Calculated properties

formula & space group & case & theory & net magnetization [μB per atom] \\
\hline
CoPt₃Ni₂ & C2/m, no. 12 & (100) face, 12.9-Å-thick slab & optB86b-vdW & 0.71 \\
Sr3HfFe2O9 & P-3m1 & - & SCAN+rVV10 & 0.53 \\
Fe₅Al₄Si & P4/mmm, no. 123 & (110) face, 4.0-Å-thick slab & DFT-HSE06 & 1.34 \\
Pd₃Ni & P6₃/mmc, no. 194 & (0001) face, 6.6-Å-thick slab & DFT-PBEsol & 0.47 \\
NdTeCl & - & (001)-oriented slab, ~8 Å thick, outermost Te replaced by Se & DFT-HSE06 & 1.00 \\
YFe4Si2 & P42/mnm & (100) surface, 3.5 Å film & HISS & 1.60 \\
FePd2Cu & I4/mmm & - & DFT (LDA) & 0.92 \\
Mn₅B₂Ge & I4/mcm, no. 140 & - & SCAN+rVV10 & 1.31 \\
Fe₄Co₃ & R3̄m, no. 166 & (0001) face, 5.7-Å-thick slab & DFT-PBEsol & 2.34 \\
CsCuF₃ & P4/mbm, no. 127 & (101) face, 6.7-Å-thick slab & DFT-r2SCAN & 0.20 \\
BaPdAs & - & (112̄0)-oriented slab, ~9 Å thick, outermost Pd replaced by Co & DFT-HSE06 & 0.40 \\
LaNiO6I & P312 & (11-20) surface, 10.4 Å film & r2SCAN+rVV10 & 0.11 \\
MgFe₂ & P6₃/mmc, no. 194 & (101̄0) face, 8.3-Å-thick slab & DFT-PBEsol & 1.28 \\
Sc₂ZrCo₃ & P4/mmm, no. 123 & (101) face, 11.8-Å-thick slab & HSEsol & 0.27 \\
LaNi₂SnP & - & (100)-oriented slab, thickness ≈ 11 Å, indices referred to the ordered cell, Ce substituted for the outermost La & DFT-PBEsol & 0.05 \\
CoPt₂ & Cmcm, no. 63 & (001) face, 3.8-Å-thick slab & DFT (LDA) & 0.91 \\